Computed values

## (101) tetragonal Sr2Sb2Te surface in I4/mmm, tetragonal, film thickness 8.3 Å
HISS results
remark: doubtful: it includes the strain energy of another functional's geometry
surface formation energy: 0.3 J m⁻²

## (001) monoclinic Ir2O2F3 surface in C2/c, monoclinic, film thickness 10.8 Å
r2SCAN+D3(BJ) results
surface formation energy: 1.8 J m⁻²

## (110) tetragonal zirconium cobalt nickel antimonide Zr2CoNiSb2 surface in I-42d, tetragonal, film thickness 6.4 Å
GGA-PBEsol results
surface formation energy: 1.6 J m⁻²

## trigonal SrScPt2Ga2 intermetallic in P-3m1, trigonal, (11-20) face, film thickness 8.8 Å
r2SCAN meta-GGA results
surface formation energy: 1.3 J m⁻²

## (110) orthorhombic CoAsO4 surface in Imma, orthorhombic, film thickness 4.0 Å
HSE06 hybrid DFT results
surface formation energy: 0.4 J m⁻²

## tetragonal La4AgIn intermetallic in P4/mmm, tetragonal, (110) face, film thickness 8.3 Å
HSE06 hybrid DFT results
remark: doubtful: it includes the strain energy of another functional's geometry
surface formation energy: 0.7 J m⁻²

## Y2C in Fd-3m, (001) surface, 5.1 Å film
r2SCAN meta-GGA results
surface formation energy: 0.9 J m⁻²

## Pb3SSe2 in P21/m, (100) surface, 14.8 Å film
optPBE-vdW results
surface formation energy: 0.5 J m⁻²

## (11-20) hexagonal scandium silver germanide ScAgGe surface in P-6m2, hexagonal, film thickness 10.8 Å
GGA-PBEsol results
surface formation energy: 1.4 J m⁻²

## NiZnAl4 in I41/amd, (110) surface, 10.2 Å film
DFT-LDA results
remark: doubtful: it includes the strain energy of another functional's geometry
surface formation energy: 1.5 J m⁻²

## Nb5Mn4Ru in P4/mmm, (110) surface, 6.5 Å film
MACE-MPA-0 (machine-learned potential) results
surface formation energy: 2.0 J m⁻²

## orthorhombic FePd3Cu intermetallic in Cmcm, orthorhombic, (100) face, film thickness 3.9 Å
HSE06 hybrid DFT results
remark: doubtful: it includes the strain energy of another functional's geometry
surface formation energy: 1.6 J m⁻²